DFT results

1. MgTa2Pd9 [P4/mmm, no. 123]: r²SCAN density of states at the Fermi level 0.20 per eV per atom
2. Hf6FeP2 [P-62m, no. 189]: r²SCAN E_form -0.71 eV/atom
3. Ca2Cu [Pnma, no. 62]: r2SCAN+rVV10 elastic stiffness constant C44 10.2 GPa, elastic stiffness constant C55 14.0 GPa, elastic stiffness constant C66 17.5 GPa
4. Hf4CoCu [P4/mmm, no. 123]: r²SCAN Drude plasma frequency 3.73 eV, vF,rms 3.80 ×10⁵ m/s, resistivity–mean free path product (ρλ) 15.4 ×10⁻¹⁶ Ω m², minimum unscreened plasma frequency 2.95 eV, largest principal plasma frequency 4.07 eV, product of resistivity and electron mean free path along the most favourable axis 12.7 ×10⁻¹⁶ Ω m²
5. SrCd2UO6 [R3]: HSE calculated lowest direct bandgap 3.88 eV, calculated Eg (with SOC) 3.59 eV, calculated minimum vertical band gap in the presence of SOC 3.61 eV
6. Tl4SeCl2 [I-42d, no. 122]: r2SCAN+rVV10 magnitude of e²qQ/h at the Cl site 2.37 MHz, position of the highest-frequency peak in the chlorine NQR spectrum 1.27 MHz
7. Ca2Pt4InSi3 [P-4m2, no. 115]: r²SCAN number of 3p electrons per silicon atom in filled states 3.0, silicon 3p band centre (filled states only, Fermi level at zero) -4.01 eV
8. Y3ScCu4 [P4/mmm]: r²SCAN intensity reflection coefficient at 450 nm 33 %, intensity reflection coefficient at 550 nm 40 %, intensity reflection coefficient at 633 nm 47 %, intensity reflection coefficient at 650 nm 51 %
9. LaPdCu4 [P-6m2, no. 187]: r²SCAN imaginary part of the interband dielectric function at 0.5 eV 120, imaginary part of the interband dielectric function at 0.75 eV 76, imaginary part of the interband dielectric function at 1 eV 37, imaginary part of the interband dielectric function at 1.25 eV 21, imaginary part of the interband dielectric function at 1.5 eV 13, imaginary part of the interband dielectric function at 2 eV 12
10. Ta2V3Mo [R-3m, no. 166]: r²SCAN imaginary part of the interband dielectric function at 3 eV 20, imaginary part of the interband dielectric function at 5 eV 17
11. PdCuAgAu [P4mm, no. 99]: r²SCAN compression modulus 146 GPa
12. CsYZn2Cl8 [R-3, no. 148]: r2SCAN+rVV10 electron band mass 2.10 m0
13. CeZnF6 [R-3, no. 148]: r²SCAN E_form -3.42 eV/atom
14. CaPdPtGa5 [Imm2, no. 44]: r²SCAN CIE 1976 lightness 85, CIELAB a* 0.00, CIELAB b* 5, chroma (C*ab) 5
15. Sn(IO3)4 [P-1, no. 2]: r2SCAN+rVV10 energy above the convex hull 4 meV/atom, crystal binding energy relative to isolated atoms 3.14 eV/atom, ρ_calc 5.21 g/cm3, formation energy per atom including spin-orbit coupling -0.562 eV/atom
16. Ag3V4S8 [Cm, no. 8]: r²SCAN elastic stiffness constant C44 14.2 GPa, elastic stiffness constant C55 16.5 GPa, elastic stiffness constant C66 47.7 GPa, elastic stiffness constant C15 -3.8 GPa, elastic stiffness constant C25 0.8 GPa, elastic stiffness constant C35 -7.3 GPa
17. BiFe2PaO8 [I-4m2, no. 119]: r2SCAN+U Drude plasma frequency 0.90 eV, vF,rms 2.43 ×10⁵ m/s, resistivity–mean free path product (ρλ) 167 ×10⁻¹⁶ Ω m², minimum unscreened plasma frequency 0.53 eV, largest principal plasma frequency 1.03 eV, product of resistivity and electron mean free path along the most favourable axis 133 ×10⁻¹⁶ Ω m²
18. La2GaSn [Amm2]: r²SCAN volume-normalized absorption cross section of a small nanosphere in water (400–700 nm) 14 μm²/μm³, volume-normalized absorption cross section of a small nanosphere in water (700–1350 nm) 4.7 μm²/μm³
19. La6CoIr2Pd [R3]: r²SCAN reflectance trough wavelength 430 nm, reflectance R(λ_dip) 45 %
20. Hf2AgZn [P4mm]: r²SCAN average volume of hafnium atoms by Bader partitioning 18.3 Å^3, average volume of silver atoms by Bader partitioning 20.6 Å^3, average volume of zinc atoms by Bader partitioning 16.7 Å^3
21. LiNpRh2 [P4/mmm]: r²SCAN density of states at the Fermi level 0.62 per eV per atom
22. Mo3S3Br [R-3, no. 148]: r²SCAN average volume of molybdenum atoms by Bader partitioning 13.3 Å^3, average volume of sulfur atoms by Bader partitioning 23.3 Å^3, average volume of bromine atoms by Bader partitioning 29.3 Å^3
23. C4H6N4O [P21/c]: r2SCAN+rVV10 energy above the convex hull 61 meV/atom, crystal binding energy relative to isolated atoms 4.78 eV/atom, ρ_calc 1.73 g/cm3
24. Y3Co2Pd [P4/mmm, no. 123]: r²SCAN net magnetization 0.11 T, Fermi-level spin polarization 40 %